ordinary Si-Si bond with 2 additional fluorine atoms close to the interface between SiO2 and Si0.75Ge0.25(001) coherently strained to Si, distance from interface 1 into the Si0.75Ge0.25: 1.6 Å
functional: HSE
remark: one site in one model; its depth differs with its charge; not checked against measurements
binding energy (positive if bound) relative to 2 separate atoms of interstitial F 8.4 Å into the Si0.75Ge0.25 (Fermi level at the VBM of Si0.75Ge0.25): 3.17 eV
binding energy (positive if bound) relative to 2 separate atoms of interstitial F 8.4 Å into the Si0.75Ge0.25 (Fermi level at mid-gap of Si0.75Ge0.25): 4.08 eV
binding energy (positive if bound) relative to 2 separate atoms of interstitial F 8.4 Å into the Si0.75Ge0.25 (Fermi level at the CBM of Si0.75Ge0.25): 3.61 eV